Within r2SCAN, La2LuNiAl3Ge2 in Amm2, no. 38 is found to have a calculated energy band gap of 0.00 eV.
The (010) surface of Fe4Ni5 in Immm (4.4 Å film) was studied in r2SCAN (remark: doubtful: a label or description may not fit the structure that was computed), where its electron work function equals 4.14 eV.
Within HISS, Co3NiCu2 in P-6m2, no. 187 is found to have a largest single-site spin moment (m_max) of 2.135 μB.
Within LDA, ZrCo2P2 in I4/mmm, no. 139 is found to have a density of states within about 0.2 eV of the Fermi energy of 0.665 states/eV per atom, a spin polarization ratio near the Fermi energy of -0.51 % and a largest single-site spin moment (m_max) of 0.360 μB.